DFT results

## bulk InP (F-43m) in which C substitutes for 6.25% of the P (N_C = 1.2×10²¹ cm⁻³), periodic doping, neutral charge state, lattice vectors held at pristine r2SCAN+rVV10 values, SOC off
TASK on r2SCAN geometries results
remark: not checked against measurements
calculated bandgap of the undoped material: 1.835 eV

## clean (100) surface of TiN, MoCl5 adsorbed on a full inhibitor layer of hexafluoroacetylacetone (enol) (bound by Hhfac → C5HO2F6* + ½ H2; 2.8 per nm²), less one molecule per cell,, 1.78 nm² surface unit cell
transition-state theory on optB88-vdW//r2SCAN+rVV10 results
remark: not checked against measurements; its electronic state is in doubt; with estimated vibrations
activation energy for molecular desorption from the Arrhenius equation at 400 °C: 4.08 eV
log10 of the rate coefficient for molecular desorption in s⁻¹ at 250 °C: -20.1
log10 of the rate coefficient for molecular desorption in s⁻¹ at 400 °C: -11.3
log10 of the rate coefficient for molecular desorption in s⁻¹ at 550 °C: -5.7

## bare InP (110) substrate, surface In atom (bonded to 3 P, and to F of the adsorbate; 0.3 Å below the adsorbate-free surface's top heavy atom) beside reacted XeF2 (split into Xe (with no bond to the surface), F (on P) and F (on In)), surface coverage 0.68 nm⁻²
PBEsol ΔSCF on r2SCAN+rVV10 geometries results
remark: its lab check passed, but had no case like this; its calibration, in a metal, may not carry over; other products may be lower
In 3d5/2 core-level binding energy (CLBE, from the surface's pre-adsorption vacuum level, aligned to one measured peak): 448.94 eV

## wurtzite AlN, migration of the Pt interstitial, path: the lowest for long-range travel within one plane, charge 0
HSE06 results
remark: not checked against measurements
lowest eigenvalue of the saddle-point elastic dipole tensor relative to the orientation-averaged ground state (positive for lattice expansion): -1.2 eV
ΔP2 (ΔP1 ≤ ΔP2 ≤ ΔP3), principal values of the saddle-point elastic dipole minus the orientation-averaged ground-state dipole, positive = expansive: 2.2 eV
largest principal value of the saddle-point elastic dipole tensor relative to the orientationally averaged ground-state dipole tensor (positive for lattice expansion): 9.5 eV

## H2O on clean Ni(111), molecularly adsorbed at 1.20 per nm²
vdW-DF2 results
remark: the same calculation in r2SCAN+rVV10 missed its lab check
energy of adsorption, negative when adsorption is favorable: -0.32 eV

## InGaZnO4 in a low-density amorphous state at 5.53 g/cm³, O atom (bonded to 1 In, 1 Ga and 1 Zn at 1.84 to 2.06 Å), non-defective cell, melt-quench realization 5
HSE06 on r2SCAN geometries results
remark: such values missed their lab check; a learned potential made the glass
electric quadrupole coupling constant C_Q of the O-17 nucleus: 5.16 MHz

## IrSi (Pnma, orthorhombic), free-standing (100) nanofilm (thickness 0.83 nm), atomic layers: 9, termination: Si on Ir (both surfaces), as-cut outer layer spacing: 1.00 Å
RPBE on rescaled r2SCAN geometries results
remark: not checked against measurements
energy per atom relative to the bulk crystal at 0 K: 0.501 eV/atom
excess energy normalized by the nominal surface area at 0 K: 2.31 J/m^2

## decomposition of adsorbed SiH3N(CH3)2 to adsorbed N(CH3)2 and adsorbed SiH3 on the Mo(110) surface
harmonic transition-state theory on r2SCAN+rVV10//rev-vdW-DF2 results
remark: the same calculation in rev-vdW-DF2 missed its lab check on barriers; it probably has a faster way to split
log10 k_fwd (s⁻¹) at 200 °C: 8.5
log10 k_fwd (s⁻¹) at 300 °C: 9.5
log10 k_fwd (s⁻¹) at 400 °C: 10.1
log10 kb (s⁻¹ per site, unit coverages) at 300 °C: 5.8
log10 γ at 300 °C, γ = reaction probability per gas-surface collision: 0.0

## an SnS-type monolayer of SnTe, at -2% strain along the armchair axis with the other axis held, relaxed from a polar start
LDA results
remark: not checked against measurements; it has no polar well
calculated Eg: 0.28 eV

## solid C8H28N8Si (SMILES CN(C)N[Si](NN(C)C)(NN(C)C)NN(C)C), molecular crystal, sp. gr. P2/c, Z(primitive) = 4
rev-vdW-DF2 results
mean bond length ⟨d(Si–N)⟩: 1.734 angstrom
shortest intermolecular nitrogen–hydrogen contact distance: 2.35 angstrom
closest intermolecular C···C contact: 3.18 angstrom
closest intermolecular H···H contact: 2.21 angstrom

## Rh(CH3C(O)CHC(CH2)O)(acac) adsorbed on Rh(211), acac: acetylacetonate
rev-vdW-DF2 results
remark: this method missed its lab check
formation energy relative to Rh(s), CH4(g), H2O(g) and H2(g): 8.16 eV

## amorphous SiC:H with a hydrogen content of 42 at.% (simulation cell Si40C44H60), one Ne atom, deepest energy well in a single cell, centered 2.93 Å from the closest atom of the undisturbed matrix, with a closest contact of 2.93 Å between Ne and H
rev-vdW-DF2 on r2SCAN+rVV10 geometries results
remark: not checked against measurements; the glass is a bond-switching model
ΔE_sol (free gas → dissolved state, negative if exothermic): -0.13 eV